Computed values

When Nb1 O5 Ta1 (space group #6) (+2.4% biaxial strain in the (001) plane, indexed on the ordered cell) is calculated with HSE06@PBE, the calculated maximum bandgap in the neighbourhood of the Fermi energy is 3.362 eV and the calculated E_gap (HOMO-LUMO) is 3.362 eV. When the (100) Co3 Pd1 surface (space group #44) (t_film = 3.9 Å) is calculated with PBE (remark: doubtful: it includes the strain energy of another functional's geometry), the E_surf is 2.32 J/m².